Bi2Se2S [R3m] was studied in HSE06, where its electron band mass equals 0.17 m_0.
Within r²SCAN, Nb2AlN [P6_3/mmc] ((10-10)-plane biaxial strain: +2.4%) is found to have an electronic DOS in a window of about ±0.2 eV centered on the Fermi energy of 0.280 states/eV per atom, a strain energy per atom of 17.87 meV atom⁻¹ and an average in-plane normal stress (+ tensile, − compressive) of 7.834 GPa.
Within PBE0, Cs2CuAuCl2Br4 [I4/mmm] is found to have a theoretical min. direct gap of 1.923 eV.
Co2AuCuSn4 [P-3m1] was studied in r2SCAN+rVV10, where its theoretical bandgap equals 0.0 eV.